Simulation summary

Compound & Space group & System & Method & Remark & Electron effective mass m* [m_0] \\
\hline
ZrHfSr2O6 & C2/m & - & optB88-vdW & - & 0.61 \\
Cd3Mg4S4Se3 & R3m & -2.4% biaxial strain in the (11-20) plane & DFT-PBEsol & doubtful: the differences between the cells may be largely numerical noise or rounding & 0.17 \\
SiGe & P3m1 & at 2 GPa & DFT-PBE & - & 0.22 \\
WTeO6 & P4cc & - & DFT-PBEsol & doubtful: the gap is so narrow that the bands may be inverted & 0.31 \\
VNbO5 & Cm & -3.6% biaxial strain in the (001) plane, other dimensions held & DFT-PBEsol & - & 1.38 \\
alpha-Zn3P2 & P42/nmc & - & DFT-PBEsol & doubtful: the gap is so narrow that the bands may be inverted & 0.15 \\
W3MoSe8 & P-6m2 & +3% uniaxial strain along [11-20], other dimensions held & rev-vdW-DF2 & doubtful & 0.82 \\
Na2TiMoO6 & R3 & -1.5% biaxial strain in the (0001) plane & DFT (LDA) & - & 0.83 \\
Li2AlBZrO6 & R3m & - & DFT-PBE & - & 0.57 \\
W2SSe3 & - & freestanding sheet & DFT-r2SCAN & - & 0.33 \\
Mg2ZnO3 & P-3m1 & +1% uniaxial strain along [0001] & DFT (LDA) & - & 0.30 \\
GaIn3Se3S & - & freestanding sheet, +1.5% biaxial strain in its plane & DFT (LDA) & - & 0.18 \\
Cd3HgS3Te & Cm & - & PBE+D3 & doubtful: the gap is so narrow that the bands may be inverted & 0.06 \\
SbPbAsO6 & P312 & - & DFT-PBE & - & 0.37 \\
TiMgO3 & R3m & - & WC & - & 0.44 \\
SnGe2Si3N8 & C2 & - & DFT-PBEsol & - & 0.31 \\